Calculated properties

With DFT (PBEsol), we obtain for Mg2Pb3Se2Te3 (space group Imm2) a formation energy of -0.61 eV/atom.
With DFT (r2SCAN), we obtain for Ni2La2GeSi (space group P-6m2) a formation energy of -0.74 eV/atom.
With DFT (PBEsol), we obtain for NiGaLa2O6 (space group R-3) a formation energy of -2.47 eV/atom.
Calculations on ZnCdBe2S4 (space group P3m1) with r2SCAN+D3(BJ)-ATM yield a formation energy of -1.00 eV/atom.
Calculations on Sr4P2ClBr (space group P2/m) with r2SCAN+D3(BJ)-ATM yield a formation energy of -1.95 eV/atom.
With r2SCAN-L, we obtain for SnCuAg (space group P-6m2) a formation energy of 0.19 eV/atom.
With WC, we obtain for Zr3SnCGe3 (space group P3m1) (remark: doubtful: it includes the strain energy of another functional's geometry) a formation energy of 0.20 eV/atom.
With DFT (PBEsol), we obtain for half-Heusler InLiGe (space group F-43m) a formation energy of -0.26 eV/atom.
With SevenNet-0 (machine-learned potential), we obtain for NbSrNO2 (space group I4cm) a formation energy of -2.22 eV/atom.
Calculations on ZnMgLi2As2 (space group P-4m2) with DFT (LDA) yield a formation energy of -0.63 eV/atom.
With DFT (LDA), we obtain for InAg4La (space group F-43m) a formation energy of -0.30 eV/atom.
Calculations on NbSiBi (space group P4/nmm) with MS1 yield a formation energy of -0.17 eV/atom.
Calculations on SrFeF6 (space group R-3) with AM05 (remark: doubtful) yield a formation energy of -2.75 eV/atom.
With PET-OMAD-S (machine-learned potential), we obtain for Nb2Hf2CN3 (space group Pmmm) a formation energy of -1.44 eV/atom.
Calculations on Ba6HfO8 (space group Fm-3m) with r2SCAN+rVV10 yield a formation energy of -3.06 eV/atom.
Calculations on AgNaO2 (space group C2/m) with DFT (r2SCAN) yield a formation energy of -0.84 eV/atom.